Calculations on MoCoGe (Pnma) with SCAN+rVV10 (remark: doubtful: it includes the strain energy of another functional's geometry) yield a formation energy of -0.2 eV per atom.
Calculations on an ordered In0.5Al0.5P0.5As0.5(100) slab (Pmn21) (slab thickness = 4.1 Å) with DFT-PBEsol yield a surface energy of 0.6 J/m².
Calculations on ordered Zr0.75Ti0.25Se (Fdd2) with DFT-r2SCAN yield a formation energy of -1.4 eV per atom.
With DFT-HSE06, we obtain for Sb substituting for Be in wurtzite BeO (P63mc) (1 in 24) a calculated widest gap near the Fermi level of 2.423 eV, a calculated gap between filled and empty levels of 0.680 eV, a net spin moment of the cell of 1 μB and a largest spin moment on one atom of 0.503 μB. Measurements on undoped BeO (P63mc) find a band gap of 10.59 eV (ground-state structure, not zinc-blende; at Γ).
With DFT-PBEsol, we obtain for CoMo (Pmma) a volume of 12 Å³ per atom.
With r²SCAN+D3(BJ), we obtain for ScSb5Se3Te6 (Cm) a mean electron effective mass of 0.24 electron masses.
Calculations on a La_{Ba} center in Rh3BaGe2 (P6/mmm) (substitution level 1/6) with vdW-DF3-opt1 (remark: doubtful: it includes the strain energy of another functional's geometry) yield a substitution energy of -0.9 eV.
With DFT-HSE06, we obtain for a sheet of MnCaCl6 (C2) (1L) an ionization potential of 8.8 eV.
With DFT-HSE06, we obtain for BiRuPb2O6 (P21/c) (remark: not the ground state) a formation energy of -1.0 eV per atom.
With HSE06+D3(BJ), we obtain for a neutral Va_{Te} center in V3Te2 (I4/mmm) (25 atoms per supercell) a density of states within about 0.4 eV of the Fermi level of 0.528 states/eV per atom.
With DFT-HSE06, we obtain for Cu4Ag5 (Fmm2) a density of states within about 0.2 eV of the Fermi level of 0.211 states/eV per atom.
Calculations on the (010) surface of TlHfS2F (P21/m) (7.3 Å film) with DFT-PBEsol yield an electron affinity of 3.7 eV.